First-principles data

formula  symmetry  system  method  remark  result
Ca2MgAu  P4/mmm  (110) surface, 5.1 Å film  r2SCAN+SOC  -  specific surface energy 0.61 J/m²
Ga4In3P7  R3m, rhombohedral  Ga_P⁰ (site 7 of 7), 42-atom simulation cell, with respect to the elemental phases  DFT-PBEsol  doubtful  ΔEf 2.15 eV
MoGe2O6  C2/c  -  HSEsol  -  computed Eg 1.63 eV
ordered Mg0.4Zn0.6Se0.8Te0.2  R3m, rhombohedral  -  SOGGA  -  hole conductivity effective mass (directional harmonic mean) 0.392 m_0